DFT (LDA) run on Hf2ZrS6 (C2/m), sheet, 2 layers finished: electron affinity (EA) = 5.59 eV
LAK run on CsHClF (Ima2), (010) surface, 6.9 Å film finished: electron affinity (EA) = 1.41 eV
DFT (r2SCAN) run on rhombohedral GaInO3(11-20) slab (No. 161), d_slab = 5.3 Å finished: electron affinity (EA) = 5.16 eV
HSE06@PBE run on orthorhombic GaAlN2(100) slab (No. 31), d_slab = 6.3 Å finished: electron affinity (EA) = 3.16 eV
DFT-PBEsol run on alpha-quartz SiO2(0001) slab, d_slab = 10.9 Å finished: electron affinity (EA) = 4.62 eV; vs experimental value: SiO2 (amorphous): electron affinity 0.9 eV (298 K)
DFT (LDA) run on trigonal In3PAs2(11-20) slab (No. 156), d_slab = 8.6 Å finished: electron affinity (EA) = 4.40 eV
r²SCAN0+D4 run on In2GaAl2P5 (R3m), (11-20) surface, 8.0 Å film finished: electron affinity (EA) = 3.50 eV
DFT-PBEsol run on KSnAs (P63mc), (10-10) surface, 3.6 Å film finished: electron affinity (EA) = 3.70 eV